Sc2CS [R-3m] by HSE06 hybrid DFT (remark: doubtful) -> theoretical smallest direct gap 1.140 eV